| Crystal | Symmetry | Case | Functional | Remark | Result |
|---|---|---|---|---|---|
| Fe8 Ni3 Pt1 | P-3m1 | uniaxial strain ε = +1.5% along [0001] | DFT (PBEsol) | - | density of states within about 0.4 eV of the Fermi energy 1.110 states/eV per atom; spin polarisation near the Fermi level -45.31 %; largest on-site spin moment 2.629 μB; elastic strain energy 2.122 meV per atom; uniaxial tensile stress (negative in compression) 4.446 GPa |
| Co4 Nb1 Ta1 | R-3m | +1.5% biaxial strain parallel to (0001) | AM05 | - | density of states within about 0.4 eV of the Fermi energy 1.501 states/eV per atom; spin polarisation near the Fermi level -6.15 %; largest on-site spin moment 0.281 μB |
| Mo1 O3 Pb1 | Pm-3m | with the lattice vectors of PbBiO$_3$ | DFT-LDA | - | density of states within about 0.4 eV of the Fermi energy 0.627 states/eV per atom |
| Se8 W3 Zr1 | Pmm2 | - | GFN1-xTB (tight binding) | - | density of states within about 0.4 eV of the Fermi energy 0.314 states/eV per atom |
| WNb2ReS8 | P-6m2 | - | optB88-vdW | - | density of states within about 0.4 eV of the Fermi energy 0.537 states/eV per atom |
| Nb1 O4 Ti1 | Pca2$_1$ | -1.2% biaxial strain parallel to (100) | DFT (PBEsol) | doubtful | density of states within about 0.4 eV of the Fermi energy 0.523 states/eV per atom; spin polarisation near the Fermi level 33.90 % |
| Au1 Ni2 Sn1 | Pm-3m | - | DFT (PBEsol) | - | density of states within about 0.4 eV of the Fermi energy 0.556 states/eV per atom |
| Hf1 N4 V1 Zr2 | Pmm2 | spin polarization neglected | DFT-LDA | - | density of states within about 0.4 eV of the Fermi energy 0.502 states/eV per atom |